Calculated properties

formula, case, method, remark, result
polar Pca2₁ phase of HfO₂ with 12.5 cat.% Gd and compensating vacancies on 3.12% of O sites, "(111) film, εxx = εyy = 0%, single SQS cell (Hf₂₈Gd₄O₆₂)", DFT-LDA, not checked against measurements, lattice constant a 5.194 Å; lattice constant b 5.030 Å; lattice constant c 5.079 Å
hydroxylated (1̄11) face of monoclinic-phase HfO₂ with singly coordinated OH at 2.3 nm⁻² and bridging OH at 2.3 nm⁻², "band of the bend of OH bonded to two Hf (the lower in wavenumber of 2 such; 2 modes per cell) at the reacting site before the step O-H* + Si(nPr)Cl3 → O-Si(nPr)Cl2* + HCl, simulation cell of 1.3 nm²", r²SCAN+rVV10, not checked against measurements, "infrared intensity (per cell, field normal to the surface) 58 km/mol"
sulfur adatom on iridium (111), -, r²SCAN+rVV10, -, distance to the nearest Ir atom (at its lowest site) 2.29 Å; height above the clean surface's outermost atom (at its lowest site) 1.71 Å; Bader charge (at its lowest site) -0.25 e; magnitude of its Hirshfeld spin moment (at its lowest site) 0.00 μB; energy in the hcp hollow less that in the fcc hollow 0.078 eV
an N vacancy with added 2 H near the interface of Si3N4 on the polar faces of Al0.25Ga0.75N, "1.2 Å into the amorphous Si3N4 from interface 1, the metal face, (0001), of Al0.25Ga0.75N against Si3N4", TASK, one site in one model; the same calculation in HSE06 missed its lab check, transition level above valence band of Al0.25Ga0.75N (+1/-1) 3.14 eV